Simulation summary

interstitial Ga atom in the vicinity of the a-HfO₂/a-InGaZn₄O₇ interface, 1.0 Å into the amorphous InGaZn4O7 from interface 2, bonded to 5 O at charge +3 by HISS (remark: one site in one model; shallow levels aren't counted; includes a wider rearrangement of the stack; the defect moves or rebonds away from this site) → stable charge across the gap of amorphous InGaZn4O7 3 e